DFT results

Task: estimate the DFT-LDA result for a two-dimensional (2D) nanosheet of hafnium(IV) telluride.
Answer: workfunction 5.04 eV

Task: estimate the GGA-PBEsol result for the WGeSi (010) surface (Cm) (4.6 Å slab).
Answer: electronic DOS in a window of about ±0.2 eV centered on the Fermi energy 0.559 states/eV per atom